compound & space group & system & measured & functional & EA [eV] \\
\hline
boron nitride (BN) & #187 & isolated sheet, 1L & BN (cubic, F-43m): electron affinity = -0.3 eV & HSE06@PBE & 0.98 \\
alpha-mercurous molybdate & #15 & isolated sheet, number of layers: 2 & - & DFT (r2SCAN) & 4.74 \\
SnSi₃C₄ & #156 & (112̄0) surface plane, 8.0-Å-thick slab & - & DFT (PBE) & 4.36 \\
hafnium titanate (HfTiO₄) & #12 & (001) surface plane, 7.2-Å-thick slab & - & DFT (PBEsol) & 3.33 \\
ZnPbS₂ & #160 & (112̄0) surface plane, 7.8-Å-thick slab & - & DFT (r2SCAN) & 3.31 \\
Mg₃SSe₂ & #156 & (112̄0) surface plane, 4.2-Å-thick slab & - & DFT (PBE) & 3.26 \\
SnSi₂Ge₃ & #44 & (010) surface plane, H-capped slab of thickness 12.1 Å & - & DFT (PBE) & 3.57 \\
rock-salt cadmium sulphide & - & (001) surface plane, 5.4-Å-thick slab & CdS (P63mc): electron affinity = 4.5 eV (approximate value) & DFT (PBE) & 4.34 \\
ilmenite-type magnesium metatitanate & - & (0001) surface plane, 14.0-Å-thick slab & - & DFT (PBE) & 2.00 \\
rock-salt lead(II) sulfide & - & (110) surface plane, 12.5-Å-thick slab & PbS (Fm-3m): electron affinity = 4.6 eV (300 K) & DFT (PBEsol) & 3.58 \\
ZnHgSeTe & #156 & (112̄0) surface plane, 4.3-Å-thick slab & - & rSCAN & 3.58 \\
antimony(III) telluride (Sb₂Te₃) & - & isolated sheet & - & HSE06+D3(BJ) & 3.90 \\